r2SCAN+rVV10 predicts that a C atom (in C12H9Co2O6; bonded to 2 C and 2 Co) of reacted dicobalt hexacarbonyl tert-butylacetylene (split into C12H9Co2O6 (on N and Si) and H (on N)) on β-Si3N4 (0001) surface without adsorbates (surface concentration Γ = 0.67 nm⁻²) (remark: the surface is metastable, as it has a lower form; other products may be lower) has a lower end of the C–C bond-length range of 1.35 Å, a maximum bond distance r_max(C–C) of 1.50 Å, a shortest C–Co bond length of 1.95 Å, a longest C–Co bond length of 2.01 Å and a Δz above the uppermost heavy atom of the adsorbate-free surface of 2.7 Å.